{"formula": "methylated a-SiO2 representing SiOCH, with surface densities of 2.8 nm⁻² for Si-CH3 and 1.4 nm⁻² for OH", "case": "AlCl3 adsorbed on a full inhibitor layer of (dimethylamino)trimethylsilane (bound by SiMe3(NMe2) + H* → SiC3H9* + C2H7N; 0.7 per nm²), lateral cell area: 1.45 nm²", "xc": "transition-state theory on ωB97M-V//r²SCAN+rVV10", "remark": "not checked against measurements; one patch of a glass that a learned potential made; the slab may have a lower form; with estimated vibrations", "activation energy for molecular desorption from the Arrhenius equation at 250 °C [eV]": 1.20, "log10[k_des,mol (s⁻¹)] at 150 °C": 3.7, "log10[k_des,mol (s⁻¹)] at 250 °C": 6.4, "log10[k_des,mol (s⁻¹)] at 350 °C": 8.3}